First-principles data

c-Si (Fd-3m) at a substitutional Te doping level of 3.9×10²⁰ cm⁻³ (atomic fraction 0.781%), neutral dopants in a periodic supercell, undoped r2SCAN lattice parameters, without SOC / LAK on r2SCAN geometries (remark: not checked against measurements) / cell volume times rms matrix element of the dopant potential between conduction states separated by 0.58 Å⁻¹ and lying 0.04 eV from the band edge: 42 eV Å³
Si (Fd-3m) with Ge on 1.85% of the Si sites (9.2×10²⁰ cm⁻³), periodic array of neutral dopants, at the undoped r2SCAN lattice, no spin-orbit coupling / LAK on r2SCAN geometries (remark: not checked against measurements) / cell volume times rms matrix element of the dopant potential between conduction states separated by 1.09 Å⁻¹ and lying 0.14 eV from the band edge: 9 eV Å³
3C-SiC (F-43m) with Sb on 1.56% of the C sites (7.6×10²⁰ cm⁻³), periodic array of neutral dopants, at the undoped r2SCAN lattice, no spin-orbit coupling / TASK on r2SCAN geometries (remark: not checked against measurements) / cell volume times rms matrix element of the dopant potential between conduction states separated by 1.44 Å⁻¹ and lying 0.00 eV from the band edge: 160 eV Å³
SnO2 (P42/mnm) with P on 6.25% of the Sn sites (1.7×10²¹ cm⁻³), periodic array of neutral dopants, at the undoped r2SCAN lattice, no spin-orbit coupling / DFT-r2SCAN (remark: not checked against measurements) / cell volume times rms matrix element of the dopant potential between conduction states separated by 0.82 Å⁻¹ and lying 1.90 eV from the band edge: 8 eV Å³
silicon-doped R3m InGaZnO₄ with a dopant concentration of 1.4×10²¹ cm⁻³ (11.1% of the gallium sites), crystal with separate Ga and Zn layers, neutral dopants in a periodic supercell, undoped r2SCAN lattice parameters, without SOC / LAK on r2SCAN geometries (remark: not checked against measurements) / cell volume times rms matrix element of the dopant potential between conduction states separated by 0.73 Å⁻¹ and lying 1.51 eV from the band edge: 18 eV Å³
Te-doped GaAs (F-43m, 8.1×10²⁰ cm⁻³, 3.7% of As sites substituted), neutral dopants in a periodic supercell, undoped r2SCAN lattice parameters, without SOC / TASK on r2SCAN geometries (remark: not checked against measurements) / cell volume times rms matrix element of the dopant potential between conduction states separated by 0.64 Å⁻¹ and lying 0.49 eV from the band edge: 20 eV Å³
InGaZnO4 (R3m) with Nb on 11.1% of the Zn sites (1.4×10²¹ cm⁻³), crystal with Ga and Zn in separate layers, periodic array of neutral dopants, at the undoped r2SCAN lattice, no spin-orbit coupling / DFT-r2SCAN (remark: not checked against measurements) / cell volume times rms matrix element of the dopant potential between conduction states separated by 0.73 Å⁻¹ and lying 1.51 eV from the band edge: 11 eV Å³
Ge-doped Si (Fd-3m, 3.12 at.% substitutional Ge, 1.5×10²¹ cm⁻³), neutral dopants in a periodic supercell, undoped r2SCAN lattice parameters, without SOC / LAK on r2SCAN geometries (remark: not checked against measurements) / cell volume times rms matrix element of the dopant potential between conduction states separated by 1.15 Å⁻¹ and lying 0.13 eV from the band edge: 11 eV Å³
4H-SiC (P63mc) with Sn on 2.08% of the Si sites (1.0×10²¹ cm⁻³), periodic array of neutral dopants, site beside 4 C (hexagonal), at the undoped r2SCAN lattice, site symmetry 3m, no spin-orbit coupling / TASK on r2SCAN geometries (remark: not checked against measurements; another form is close in energy, and other methods may prefer it) / cell volume times rms matrix element of the dopant potential between conduction states separated by 1.18 Å⁻¹ and lying 0.00 eV from the band edge: 18 eV Å³
GaN (P63mc) with Ge on 2.08% of the Ga sites (9.2×10²⁰ cm⁻³), periodic array of neutral dopants, at the undoped r2SCAN lattice, no spin-orbit coupling / TASK on r2SCAN geometries (remark: not checked against measurements) / cell volume times rms matrix element of the dopant potential between conduction states separated by 0.61 Å⁻¹ and lying 1.21 eV from the band edge: 73 eV Å³
bulk ZnO (P63mc) in which yttrium occupies 2.78% of the zinc positions (impurity density 1.2×10²¹ cm⁻³), neutral dopants in a periodic supercell, undoped r2SCAN lattice parameters, without SOC / TASK on r2SCAN geometries (remark: not checked against measurements) / cell volume times rms matrix element of the dopant potential between conduction states separated by 0.60 Å⁻¹ and lying 1.05 eV from the band edge: 38 eV Å³
bulk ZnO (P63mc) in which antimony occupies 2.78% of the zinc positions (impurity density 1.2×10²¹ cm⁻³), neutral dopant in a 3m configuration, repeated periodically, cell clamped at the dopant-free r2SCAN lattice, SO coupling ignored / DFT-r2SCAN (remark: not checked against measurements; another form is close in energy, and other methods may prefer it) / cell volume times rms matrix element of the dopant potential between conduction states separated by 0.60 Å⁻¹ and lying 1.05 eV from the band edge: 110 eV Å³
bulk ZnO (P63mc) in which lutetium occupies 6.25% of the zinc positions (impurity density 2.6×10²¹ cm⁻³), neutral dopants in a periodic supercell, undoped r2SCAN lattice parameters, without SOC / DFT-r2SCAN (remark: not checked against measurements) / cell volume times rms matrix element of the dopant potential between conduction states separated by 0.60 Å⁻¹ and lying 1.05 eV from the band edge: 20 eV Å³
GaN (space group P6_3mc) doped with 6.1×10²⁰ cm⁻³ of Ge replacing 1.39% of the Ga atoms, neutral dopants in a periodic supercell, undoped r2SCAN lattice parameters, without SOC / LAK on r2SCAN geometries (remark: not checked against measurements) / cell volume times rms matrix element of the dopant potential between conduction states separated by 0.40 Å⁻¹ and lying 0.65 eV from the band edge: 110 eV Å³
c-Ge (Fd-3m) at a substitutional As doping level of 6.8×10²⁰ cm⁻³ (atomic fraction 1.56%), neutral dopants arranged periodically, fixed undoped r2SCAN cell, without spin-orbit interaction, Ec evaluated at L / HSE06 on r2SCAN geometries (remark: not checked against measurements) / cell volume times rms matrix element of the dopant potential between conduction states separated by 0.96 Å⁻¹ and lying 0.02 eV from the band edge: 110 eV Å³
Si₃Ge (P-4m2) doped to a level of 7.5×10²⁰/cm³ by replacing 6.25% of its Ge with P, ordered alloy supercell, periodic charge-neutral doping, pristine r2SCAN lattice constants, SOC not included / HSE06 on r2SCAN geometries (remark: not checked against measurements) / cell volume times rms matrix element of the dopant potential between conduction states separated by 0.57 Å⁻¹ and lying 0.21 eV from the band edge: 7 eV Å³
SnO₂ (P42/mnm) with a substitutional hydrogen concentration of 1.1×10²¹ cm⁻³ (2.08% of the oxygen positions), neutral dopants in a periodic supercell, undoped r2SCAN lattice parameters, without SOC / TASK on r2SCAN geometries (remark: not checked against measurements) / cell volume times rms matrix element of the dopant potential between conduction states separated by 0.65 Å⁻¹ and lying 1.50 eV from the band edge: 210 eV Å³
F-substituted β-Ga₂O₃ (C2/m, F on O sites, F/(F+O) = 5.56 at.%, 3.2×10²¹ cm⁻³), periodic neutral impurity centers of Cs symmetry, first shell of 3 Ga with 1 in tetrahedral coordination, pristine r2SCAN lattice vectors, non-SOC calculation / TASK on r2SCAN geometries (remark: not checked against measurements; another form is close in energy, and other methods may prefer it) / cell volume times rms matrix element of the dopant potential between conduction states separated by 0.87 Å⁻¹ and lying 1.74 eV from the band edge: 43 eV Å³
hafnium-doped R3m InGaZnO₄ with a dopant concentration of 3.1×10²¹ cm⁻³ (25% of the indium sites), crystal with separate Ga and Zn layers, neutral dopants in a periodic supercell, undoped r2SCAN lattice parameters, without SOC / LAK on r2SCAN geometries (remark: not checked against measurements) / cell volume times rms matrix element of the dopant potential between conduction states separated by 1.12 Å⁻¹ and lying 2.69 eV from the band edge: 20 eV Å³
bulk ZnO (P63mc) in which cadmium occupies 2.78% of the zinc positions (impurity density 1.2×10²¹ cm⁻³), neutral dopants in a periodic supercell, undoped r2SCAN lattice parameters, without SOC / TASK on r2SCAN geometries (remark: not checked against measurements) / cell volume times rms matrix element of the dopant potential between conduction states separated by 0.60 Å⁻¹ and lying 1.05 eV from the band edge: 51 eV Å³
4H-SiC:N (P63mc, [N] = 1.0×10²¹ cm⁻³, 2.08% of C sites), periodic neutral impurity centers of 3m symmetry, pseudo-cubic site with a first shell of 4 Si, pristine r2SCAN lattice vectors, non-SOC calculation / HSE06 on r2SCAN geometries (remark: not checked against measurements; another form is close in energy, and other methods may prefer it) / cell volume times rms matrix element of the dopant potential between conduction states separated by 1.18 Å⁻¹ and lying 0.00 eV from the band edge: 68 eV Å³
bulk ZnO (P63mc) in which strontium occupies 2.78% of the zinc positions (impurity density 1.2×10²¹ cm⁻³), neutral dopants in a periodic supercell, undoped r2SCAN lattice parameters, without SOC / HSE06 on r2SCAN geometries (remark: not checked against measurements) / cell volume times rms matrix element of the dopant potential between conduction states separated by 0.60 Å⁻¹ and lying 1.05 eV from the band edge: 59 eV Å³
SnO₂:F (P42/mnm, 1.04% of O sites, [F] = 5.7×10²⁰ cm⁻³), neutral dopants in a periodic supercell, undoped r2SCAN lattice parameters, without SOC / TASK on r2SCAN geometries (remark: not checked against measurements) / cell volume times rms matrix element of the dopant potential between conduction states separated by 0.57 Å⁻¹ and lying 1.07 eV from the band edge: 75 eV Å³
ZnO (space group P6_3mc) doped with 5.9×10²⁰ cm⁻³ of Zr replacing 1.39% of the Zn atoms, neutral dopants in a periodic supercell, undoped r2SCAN lattice parameters, without SOC / DFT-r2SCAN (remark: not checked against measurements) / cell volume times rms matrix element of the dopant potential between conduction states separated by 0.40 Å⁻¹ and lying 0.54 eV from the band edge: 63 eV Å³
Te-doped 3C-SiC (F-43m, 4.5×10²⁰ cm⁻³, 0.926% of C sites substituted), neutral dopants in a periodic supercell, undoped r2SCAN lattice parameters, without SOC / TASK on r2SCAN geometries (remark: not checked against measurements) / cell volume times rms matrix element of the dopant potential between conduction states separated by 1.44 Å⁻¹ and lying 0.00 eV from the band edge: 280 eV Å³
germanium-doped R3m InGaZnO₄ with a dopant concentration of 1.4×10²¹ cm⁻³ (11.1% of the zinc sites), crystal with separate Ga and Zn layers, neutral dopants in a periodic supercell, undoped r2SCAN lattice parameters, without SOC / TASK on r2SCAN geometries (remark: not checked against measurements) / cell volume times rms matrix element of the dopant potential between conduction states separated by 0.73 Å⁻¹ and lying 1.51 eV from the band edge: 79 eV Å³
InGaZnO4 (R3m) with Zr on 11.1% of the Ga sites (1.4×10²¹ cm⁻³), crystal with Ga and Zn in separate layers, periodic array of neutral dopants, at the undoped r2SCAN lattice, no spin-orbit coupling / TASK on r2SCAN geometries (remark: not checked against measurements) / cell volume times rms matrix element of the dopant potential between conduction states separated by 0.73 Å⁻¹ and lying 1.51 eV from the band edge: 57 eV Å³
SnO₂ (P42/mnm) with a substitutional cerium concentration of 1.7×10²¹ cm⁻³ (6.25% of the tin positions), neutral dopants in a periodic supercell, undoped r2SCAN lattice parameters, without SOC / TASK on r2SCAN geometries (remark: not checked against measurements) / cell volume times rms matrix element of the dopant potential between conduction states separated by 0.82 Å⁻¹ and lying 1.90 eV from the band edge: 32 eV Å³
Sb-doped SiGe (F-43m, 2.2×10²⁰ cm⁻³, 0.926% of Ge sites substituted), ordered alloy supercell, periodic charge-neutral doping, pristine r2SCAN lattice constants, SOC not included / LAK on r2SCAN geometries (remark: not checked against measurements) / cell volume times rms matrix element of the dopant potential between conduction states separated by 0.38 Å⁻¹ and lying 0.00 eV from the band edge: 31 eV Å³
Al-substituted beta-Ga₂O₃ (C2/m, Ga-site fraction 2.5%, dopant concentration 9.5×10²⁰ cm⁻³), charge-neutral periodic doping, site bonded to 6 oxygen atoms, cell fixed to the undoped r2SCAN lattice, dopant site symmetry m, no spin-orbit interaction / TASK on r2SCAN geometries (remark: not checked against measurements; another form is close in energy, and other methods may prefer it) / cell volume times rms matrix element of the dopant potential between conduction states separated by 0.67 Å⁻¹ and lying 1.19 eV from the band edge: 30 eV Å³
InAs (F-43m) with Te on 3.12% of the As sites (5.6×10²⁰ cm⁻³), periodic array of neutral dopants, at the undoped r2SCAN+rVV10 lattice, no spin-orbit coupling / DFT-r2SCAN (remark: not checked against measurements) / cell volume times rms matrix element of the dopant potential between conduction states separated by 0.90 Å⁻¹ and lying 1.27 eV from the band edge: 46 eV Å³
SnO2 (P42/mnm) with Sb on 3.12% of the Sn sites (8.6×10²⁰ cm⁻³), periodic array of neutral dopants, at the undoped r2SCAN lattice, no spin-orbit coupling / HSE06 on r2SCAN geometries (remark: not checked against measurements) / cell volume times rms matrix element of the dopant potential between conduction states separated by 0.66 Å⁻¹ and lying 1.28 eV from the band edge: 120 eV Å³